First-principles data

| crystal | system | theory | remark | stable charge across the gap of Si0.75Ge0.25 [e] |
|---|---|---|---|---|
| regular Si atom (as a self-trapping site) near the interface of HfO2/SiO2 on Si0.75Ge0.25(001) strained to Si | 0.9 Å into the amorphous SiO2 from interface 3, the second interface of SiO2 with HfO2, at a site bonded to 4 O | HISS | one site in one model; shallow levels aren't counted | 0.00 |
| Si dangling bond (backed by three Si) with As in place of the Si near the interface of SiO2 on Si0.75Ge0.25(001) strained to Si | Si0.75Ge0.25 side of interface 2, d = 0.8 Å | hybrid DFT (HSE06) | one site in one model; shallow levels aren't counted | 0.00 |